crystal & symmetry & case & method & remark & result \\
\hline
orthorhombic TiSi & Pnma & antisite mixing between the sublattices, Bragg–Williams order parameter 0.50, with 1 for perfect order and 0 for complete disorder, initialized ferromagnetically & LDA on PBEsol geometries & the lattice partly rebuilt itself on relaxing; a cell changed shape, which a film might not allow; relaxed without spin & N(E$_F$) 0.71 states/(eV atom); E − E$_{perfect}$ per atom 0.372 eV/atom \\
cubic Mo & Im$\bar{3}$m & titanium atoms randomly occupying molybdenum lattice sites, defect-to-lattice-site ratio 25.0:100 & DFT (PBEsol) & - & N(E$_F$) 0.74 states/(eV atom) \\
Ti & P63/mmc & free-standing 0.59 nm diameter [10-10] nanowire, 8 atoms per repeat & DFT (r2SCAN) & partly reconstructed from the ideal cut; magnetic here, unlike the bulk, perhaps spuriously; a lower magnetic state may have been missed & N(E$_F$) 0.391 states/(eV atom) \\
hexagonal WC & P$\bar{6}$m2 & isolated 1.28 nm thick (0001) slab, 9 atomic layers thick, W-terminated top and bottom, top side covered with 6.8 ordered H adatoms per nm² & PBEsol on rescaled r²SCAN geometries & - & Fermi-level DOS normalized per conductor atom 0.289 states/(eV atom) \\
cubic Ir & Fm$\bar{3}$m & platinum atoms randomly occupying iridium lattice sites, defect-to-lattice-site ratio 25.0:100 & r²SCAN on PBEsol geometries & - & N(E$_F$) 1.0 states/(eV atom) \\
amorphous Co35Ta65 & - & melt-quenched, begun with parallel moments & r²SCAN on PBEsol geometries & this functional tends to overestimate metals' moments; a learned potential made the glass & DOS at the Fermi level 0.85 states/(eV atom) \\
TiSi2 & Cmcm & free-standing 1.58 nm thick (010) film, 11 atomic layers, both faces Si-terminated and cut 1.99 Å above the next Ti layer & RPBE on rescaled r²SCAN geometries & - & N(E$_F$) 0.405 states/(eV atom) \\
tetragonal TiAl & P4/mmm & isolated 1.27 nm thick (110) slab, hkl in the 4-atom cell basis, number of atomic layers = 9, both surfaces terminated by Al & RPBE on rescaled r²SCAN geometries & a lower magnetic state may have been missed & N(E$_F$) 0.872 states/(eV atom) \\
cubic AuAl$_2$ & Fm$\bar{3}$m & unsupported nanowire of diameter 1.49 nm with its axis along [110], made, 41 atoms per unit cell, composition Al$_{27}$Au$_{14}$ & RPBE on rescaled r²SCAN geometries & partly reconstructed from the ideal cut & N(E$_F$) 0.444 states/(eV atom) \\
orthorhombic NiSi & Pnma & tungsten atoms randomly occupying nickel lattice sites, concentration 6% on the nickel sublattice, 3.1 per 100 sites overall & r²SCAN on PBEsol geometries & - & N(E$_F$) 0.28 states/(eV atom) \\
tetragonal CuAl$_2$ & I4/mcm & phosphorus atoms randomly occupying aluminum lattice sites, concentration 9% on the aluminum sublattice, 6.2 per 100 sites overall & DFT (PBEsol) & - & N(E$_F$) 0.29 states/(eV atom) \\
Ti$_{60}$B$_{15}$N$_{25}$ with an amorphous structure & - & quenched from the melt & r²SCAN on PBEsol geometries & some light atoms bonded to each other; a learned potential made the glass & DOS at the Fermi level 0.56 states/(eV atom) \\